Computed values

| formula | symmetry | theory | result |
|---|---|---|---|
| SrMgIn | No. 62 | r2SCAN | bare conduction-electron plasma energy Ep 2.99 eV; smallest eigenvalue of the unscreened plasma frequency tensor 2.44 eV; lowest-energy plasmon 10.61 eV; localized surface plasmon resonance quality factor −ε1/ε2 at 633 nm 0.45; solar absorptance αs (opaque) 41 %; visible light transmission (VLT) through a 10 nm film 30 % |
| ScSi2 | No. 141 | r2SCAN | bare conduction-electron plasma energy Ep 4.86 eV; smallest eigenvalue of the unscreened plasma frequency tensor 2.71 eV; lowest-energy plasmon 17.32 eV; solar absorptance αs (opaque) 41 %; visible light transmission (VLT) through a 10 nm film 24 %; spectral width of the indefinite-permittivity range 0.00 eV |
| Ga7Sn6 | No. 166 | r2SCAN | bare conduction-electron plasma energy Ep 7.53 eV; smallest eigenvalue of the unscreened plasma frequency tensor 5.89 eV; lowest-energy plasmon 13.40 eV; localized surface plasmon resonance quality factor −ε1/ε2 at 633 nm 1.6; solar absorptance αs (opaque) 12 %; visible light transmission (VLT) through a 10 nm film 9 % |
| Nb12Rh3Ir | No. 47 | r2SCAN | bare conduction-electron plasma energy Ep 3.82 eV; lowest-energy plasmon 10.69 eV; localized surface plasmon resonance quality factor −ε1/ε2 at 633 nm 0.15; solar absorptance αs (opaque) 33 %; visible light transmission (VLT) through a 10 nm film 11 %; spectral width of the indefinite-permittivity range 0.00 eV |
| BaIr2P2 | No. 139 | r2SCAN | bare conduction-electron plasma energy Ep 4.31 eV; smallest eigenvalue of the unscreened plasma frequency tensor 4.11 eV; lowest-energy plasmon 13.80 eV; solar absorptance αs (opaque) 56 %; visible light transmission (VLT) through a 10 nm film 40 %; spectral width of the indefinite-permittivity range 0.00 eV |
| Cu5Au5Al2 | No. 12 | r2SCAN | bare conduction-electron plasma energy Ep 7.00 eV; smallest eigenvalue of the unscreened plasma frequency tensor 6.88 eV; localized surface plasmon resonance quality factor −ε1/ε2 at 633 nm 2.0; solar absorptance αs (opaque) 22 %; visible light transmission (VLT) through a 10 nm film 44 %; spectral width of the indefinite-permittivity range 0.00 eV |
| Sc3Pd4Al4 | No. 71 | r2SCAN | bare conduction-electron plasma energy Ep 3.90 eV; smallest eigenvalue of the unscreened plasma frequency tensor 3.20 eV; lowest-energy plasmon 13.48 eV; localized surface plasmon resonance quality factor −ε1/ε2 at 633 nm 0.40; solar absorptance αs (opaque) 36 %; visible light transmission (VLT) through a 10 nm film 28 % |
| NbNi3Pd2 | Cmmm | r2SCAN | bare conduction-electron plasma energy Ep 3.65 eV; smallest eigenvalue of the unscreened plasma frequency tensor 3.01 eV; localized surface plasmon resonance quality factor −ε1/ε2 at 633 nm 0.03; solar absorptance αs (opaque) 35 %; visible light transmission (VLT) through a 10 nm film 11 %; spectral width of the indefinite-permittivity range 0.00 eV |
| Re3Tc | No. 194 | r2SCAN | bare conduction-electron plasma energy Ep 7.40 eV; smallest eigenvalue of the unscreened plasma frequency tensor 6.88 eV; solar absorptance αs (opaque) 33 %; visible light transmission (VLT) through a 10 nm film 16 %; spectral width of the indefinite-permittivity range 0.00 eV; mean imaginary part of the interband dielectric function from 800 to 2500 nm 41 |
| Mg3Pt2Zn | Cmmm | r2SCAN | bare conduction-electron plasma energy Ep 7.02 eV; smallest eigenvalue of the unscreened plasma frequency tensor 6.97 eV; lowest-energy plasmon 14.41 eV; localized surface plasmon resonance quality factor −ε1/ε2 at 633 nm 1.8; solar absorptance αs (opaque) 20 %; visible light transmission (VLT) through a 10 nm film 31 % |
| LaY2Ni3In3 | No. 38 | r2SCAN | bare conduction-electron plasma energy Ep 3.24 eV; smallest eigenvalue of the unscreened plasma frequency tensor 2.49 eV; lowest-energy plasmon 12.85 eV; localized surface plasmon resonance quality factor −ε1/ε2 at 633 nm 0.02; solar absorptance αs (opaque) 43 %; visible light transmission (VLT) through a 10 nm film 24 % |
| Mg4Rh7Sb6 | No. 229 | r2SCAN | bare conduction-electron plasma energy Ep 2.47 eV; lowest-energy plasmon 18.09 eV; solar absorptance αs (opaque) 46 %; visible light transmission (VLT) through a 10 nm film 20 %; mean imaginary part of the interband dielectric function from 800 to 2500 nm 26 |
| SrAuZn2Si | No. 44 | r2SCAN | bare conduction-electron plasma energy Ep 5.43 eV; smallest eigenvalue of the unscreened plasma frequency tensor 4.86 eV; lowest-energy plasmon 13.09 eV; localized surface plasmon resonance quality factor −ε1/ε2 at 633 nm 0.16; solar absorptance αs (opaque) 41 %; visible light transmission (VLT) through a 10 nm film 25 % |
| Sr2Ca2Zn3 | No. 166 | r2SCAN | bare conduction-electron plasma energy Ep 2.57 eV; smallest eigenvalue of the unscreened plasma frequency tensor 2.50 eV; lowest-energy plasmon 9.35 eV; localized surface plasmon resonance quality factor −ε1/ε2 at 633 nm 0.80; solar absorptance αs (opaque) 33 %; visible light transmission (VLT) through a 10 nm film 46 % |
| La3Ag3Al8 | Immm | r2SCAN | bare conduction-electron plasma energy Ep 2.21 eV; smallest eigenvalue of the unscreened plasma frequency tensor 1.97 eV; lowest-energy plasmon 13.24 eV; solar absorptance αs (opaque) 39 %; visible light transmission (VLT) through a 10 nm film 15 %; spectral width of the indefinite-permittivity range 0.00 eV |
| Hf3Ir3GaGe2 | No. 189 | r2SCAN | bare conduction-electron plasma energy Ep 3.45 eV; smallest eigenvalue of the unscreened plasma frequency tensor 2.09 eV; lowest-energy plasmon 21.43 eV; solar absorptance αs (opaque) 50 %; visible light transmission (VLT) through a 10 nm film 24 %; spectral width of the indefinite-permittivity range 0.16 eV |